At the HSE06 level, AgCd2AlSe4 (I-42m) shows a net spin moment of 0.00 μ_B/atom.
According to r2SCAN+rVV10, MgBeSi$_2$P$_4$ (No. 5) has a net spin moment of 0.00 μ_B/atom.
At the HSE06 level, NaFeAs$_2$O$_7$ (No. 14) shows a net spin moment of 0.00 μ_B/atom.
At the HSE06 level, Sr$_6$La$_2$Al$_5$Ta$_3$O$_{24}$ (No. 166) shows a net spin moment of 0.00 μ_B/atom.